When a C atom (in C5HF6O2; bonded to H and 2 C) of reacted hexafluoroacetylacetone (enol) (split into C5HF6O2 (on Al) and H (on O)) on bare α-Al2O3 (0001) substrate (coverage 0.73 per nm²) is calculated with r2SCAN on r2SCAN+rVV10 geometries (remark: other products may be lower; less sure, as electrons probably drifted into a level that the hole pulls down), the q_Bader(C) with the core hole (hole charge included) is -1.21 e and the increase in the adsorbate's Bader electron population with the core hole (an overestimate of the charge transfer) is 0.16. When a C atom (in C2F3O2; bonded to 3 F and C) of reacted CF3COOH (split into C2F3O2 (on Si) and H (on O)) on dried amorphous SiO2, with strained, exposed Si and 1.4 free OH per nm² (coverage 0.69 per nm²) is calculated with r2SCAN on r2SCAN+rVV10 geometries (remark: one small patch, and a learned potential made the glass; the surface is metastable, as it has a lower form; other products may be lower), the net Bader charge of the carbon atom in the ground state is 1.92 e, the q_Bader(C) with the core hole (hole charge included) is 0.95 e and the increase in the adsorbate's Bader electron population with the core hole (an overestimate of the charge transfer) is 0.07. We ran r2SCAN on r2SCAN+rVV10 geometries on a C atom (bonded to H and 2 C; one of 2 alike) of intact adsorbed MgCp2 on clean Mo(110) surface (coverage 0.89 per nm²) (remark: partly dissociated, with a bond stretched by over 18%) and found that its net Bader charge of the carbon atom in the ground state is -0.03 e, its q_Bader(C) with the core hole (hole charge included) is -1.24 e and its increase in the adsorbate's Bader electron population with the core hole (an overestimate of the charge transfer) is 0.77. When a C atom (in C2H6N; bonded to 3 H and N; 2.1 Å above the adsorbate-free surface's top heavy atom) of reacted Sn(NMe2)4 (split into C6H18N3Sn (on Si) and C2H6N (on Si)) on clean (100) surface of silicon with p(2×2) ordering of buckled dimers (coverage 0.85 per nm²) is calculated with r2SCAN on r2SCAN+rVV10 geometries (remark: other products may be lower), the net Bader charge of the carbon atom in the ground state is 0.38 e, the q_Bader(C) with the core hole (hole charge included) is -0.76 e and the increase in the adsorbate's Bader electron population with the core hole (an overestimate of the charge transfer) is 0.20. When a C atom (in C14H17Ru; bonded to 3 H and C; 4.9 Å above the adsorbate-free surface's top heavy atom) of reacted Ru(EtCp)2 (split into C14H17Ru (on Ir) and H (on Ir)) on clean Ir(111) surface (coverage 0.98 per nm²) is calculated with r2SCAN on r2SCAN+rVV10 geometries (remark: other products may be lower), the net Bader charge of the carbon atom in the ground state is 0.00 e. When a C atom (bonded to 2 H and 2 C; one of 2 alike) of intact adsorbed BuSH on bare NiAl(110) (coverage 1.08 per nm²) is calculated with r2SCAN on r2SCAN+rVV10 geometries, the net Bader charge of the carbon atom in the ground state is 0.04 e and the spread of the C 1s initial-state shifts across like atoms (highest minus lowest) is 0.19 eV. We ran r2SCAN on r2SCAN+rVV10 geometries on a C atom (bonded to 3 H and In; one of 2 alike) of intact adsorbed InMe3 on hydroxylated monoclinic HfO2(-111) surface (2.3 terminal OH/nm², 2.3 bridging OH/nm²) (coverage 0.76 per nm²) and found that its net Bader charge of the carbon atom in the ground state is -0.38 e, its q_Bader(C) with the core hole (hole charge included) is -1.19 e, its increase in the adsorbate's Bader electron population with the core hole (an overestimate of the charge transfer) is 0.15 and its spread of the C 1s initial-state shifts across like atoms (highest minus lowest) is 0.16 eV. We ran r2SCAN on r2SCAN+rVV10 geometries on a C atom (in C5H9N2, which has no bond to the surface; bonded to 3 H and N; one of 2 alike) of reacted 1,3-dimethylimidazol-2-ylidene (turned into C5H9N2 (with H from the slab, with no bond to the surface)) on Ru(0001) slab with H adatoms in threefold fcc sites at full monolayer coverage (coverage 0.99 per nm²) (remark: other products may be lower; the hole is probably overscreened in this small cell; a charge-transfer final state, so the main line may lie higher) and found that its q_Bader(C) with the core hole (hole charge included) is -0.77 e and its increase in the adsorbate's Bader electron population with the core hole (an overestimate of the charge transfer) is 0.60. When a C_{i}-P_{C} pair in 4H-carborundum (4H polytype, charge -1, on the C site with 4 Si at 1.88 to 1.90 Å, atom: C with 1 C at 1.47 Å and 3 Si at 1.70 to 1.93 Å, part of the defect) is calculated with r2SCAN meta-GGA, the net Bader charge on C in the ground state is -1.88 e. When the C_{i} defect in metallic rhodium (Rh) in Fm-3m (108-site supercell) is calculated with r2SCAN meta-GGA, the partial charge on carbon from Bader analysis is -0.56 e, the shortest C-Rh interatomic distance is 2.00 Å, the number of atoms in the first coordination shell around C is 6, the relaxation volume is 8.2 Å3 and the isotropic part of the elastic dipole tensor is 14.5 eV. We ran r2SCAN on r2SCAN+rVV10 geometries on a C atom (bonded to 3 H and C; one of 3 alike) of intact adsorbed AlEt3 on bare TiN(100) (coverage 0.86 per nm²) and found that its net Bader charge of the carbon atom in the ground state is -0.04 e and its spread of the C 1s initial-state shifts across like atoms (highest minus lowest) is 0.27 eV.